With r²SCAN+rVV10, we obtain for CdInSbTe [No. 31] a magnetic moment of 0.0 μ_B/atom.